Simulation summary

Te substituting for Cu at the Σ9 (221)[11̄0] symmetric tilt grain boundary in fcc Cu, one Te atom per 0.39 nm² of GB area, tension normal to the GB at 0 K, lateral lattice parameters fixed, 80-site bicrystal, minimum width 5.1 Å, GB spacing 12 Å by GGA-PBEsol (remark: not checked against measurements) → last normal stress before it first gives way 9.7 GPa